{"formula": "K2CN2", "sg": "#12", "xc": "r2SCAN+rVV10 with the gap of HSE06, with independent particles", "highest principal refractive index n_max (λ → ∞)": 1.98, "single-oscillator energy E0 [eV]": 8.0}
{"formula": "Mg3TeSe2", "sg": "#36", "xc": "r²SCAN", "atomic volume [Å3/atom]": 28.6}
{"formula": "Ti3SnO", "sg": "#63", "xc": "Eliashberg theory (on r2SCAN's linear response, with PBEsol's spin-orbit correction)", "coherence length ξ of the defect-free superconductor from r2SCAN, with any correction for spin-orbit interaction [nm]": 28, "λ⟨ω²⟩ (r2SCAN, with any SOC correction) [meV²]": 458, "logarithmic average phonon frequency ω_log in r2SCAN, including any spin-orbit correction [meV]": 17.3}
{"formula": "Y3In5O12", "sg": "Ia-3d", "xc": "r²SCAN", "interband spacing to the next-higher band at the electron band edge [eV]": 2.14, "minimum splitting between the top two valence bands near the VBM [eV]": 0.00, "effective hole mass mh* along the direction of smallest mass [mₑ]": 4.84, "largest principal effective mass of holes [mₑ]": 4.84, "depth of the highest opposite-spin valence state below the valence band maximum [eV]": 0.00, "energy separation between the highest and second-highest valence bands at the VBM k-point [eV]": 0.00}
{"formula": "Ag5In2Cl12", "sg": "#12", "xc": "r²SCAN", "magnetic moment [Bohr magnetons per atom]": 0.00}
{"formula": "CdGaAsS", "sg": "Pca21", "case": "element: S", "xc": "the Bethe-Salpeter equation for an X-ray absorption spectrum (on r2SCAN's bands)", "σ_abs at the first S K-edge XAS peak (BSE) [Mb]": 0.26}
{"formula": "Y2GeO2", "sg": "#139", "xc": "r2SCAN+rVV10", "width of the transparency window above the lowest plasmon [eV]": 0.59, "width of the spectral range with hyperbolic behavior [eV]": 1.97, "C* value in CIELAB colour space": 65, "CIE L*": 78, "colour coordinate a*": 1, "CIELAB b*": 65}
{"formula": "Cd5OS4", "sg": "I-4", "xc": "r²SCAN", "clamped-ion permittivity ε∞ computed with the r2SCAN functional": 5.71}